Simulation summary

Ta2O5 (C2/c) by r²SCAN => enthalpy of formation -3.09 eV/atom [measured: Ta2O5 (phase not stated): formation enthalpy = -2089.2 kJ/mol]
LiZn2Al2AsS4 (C2), P on S's site by r2SCAN, against HSE06's band edges => acceptor ionization energy 1.34 eV, deepest defect level measured from the nearest band edge 1.34 eV, photon energy at the acceptor emission maximum 1.80 eV, classical carrier capture barrier ΔEb 1.70 eV
Ti2GeO6 (#136) by the study of doping limits (r2SCAN, against HSE06's band edges) => p-type doping limit above the VBM 1.15 eV, upper limit of the Fermi level under n-type doping, measured down from the CBM -0.26 eV
Mg2Ti3Pt23 (#166) by r²SCAN => modulus of elasticity in shear 90 GPa, E-modulus 241 GPa